First-principles data

According to r²SCAN+rVV10 on rescaled r²SCAN geometries, interstitial bromine (Br_i) in IrSi (iridium monosilicide) in Pnma, orthorhombic (alternative local-minimum site for Br (4 Ir, 5 Si neighbours, host Si/Ir displaced off lattice), 1.07 Å from the nearest ideal Ir position) (remark: not checked against measurements; the lowest interstitial has a host atom off its site, which may take a high barrier to reach; the small cell strains the interstitial, raising its energy) has an energy relative to the most stable r2SCAN site (Br with 6 Ir and 3 Si neighbors, host Si displaced off the lattice sites) excluding zero-point energy of 0.08 eV.